Compound, Space group, System, Theory, Remark, Calculated minimum direct band gap [eV], experimental value
GeSi₃, #31, +1.5% (001) biaxial strain, HSE06@PBE, "doubtful: the step to a band edge, which was taken from another method's bands, may not hold here", 0.945, -
4H-SiC, P63mc, +2% biaxial strain in the (11-20) plane, PBE0@PBE, -, 4.873, "unstrained SiC (3C, F-43m): smallest direct gap 6.0 eV (298 K)"